Q: What does r2SCAN give for Ga2Se3 (monolayer, structure type α-In2Se3) (at +2% biaxial strain, in a form with sixfold metals and the middle anion centred (AbCaB), on the polar form's lattice) (remark: not checked against measurements)?
A: The energy difference ΔE with respect to the polar phase is 609.72 meV per 5-atom cell.

Task: estimate the r2SCAN+rVV10 result for In2S3 (monolayer, structure type α-In2Se3) (at -4% biaxial strain, in a form that is polar, but stacked as AbBaC, on the polar form's lattice) (remark: not checked against measurements).
Answer: energy difference ΔE with respect to the polar phase 9.77 meV per 5-atom cell